Compound, Symmetry, Case, Theory, Result
Ba₂AgZn₇, #115, "Cd_Zn defect (site 3 of 5), 1 in every 28 substituted", r²SCAN+D4, DOS within ~0.4 eV of EF 0.573 states/eV per atom
ordered MgSiP₁.₅As₀.₅, #5, "Sb_P defect (site 2 of 2), 1 in every 12 substituted", DD-RSH-CAM, computed widest gap in the density of states around EF 1.946 eV; computed energy separation between the highest filled and lowest empty states 1.946 eV